cubic TiTaW2 in F-43m by N12 => DOS near EF (about ±0.2 eV) 1.167 states/eV per atom, avg. Fermi velocity vF 5.026 10⁵ m/s
tetragonal LaRu2GeSi in I4mm, (100) surface, film thickness 6.3 Å by r²SCAN+SOC => DOS near EF (about ±0.2 eV) 0.677 states/eV per atom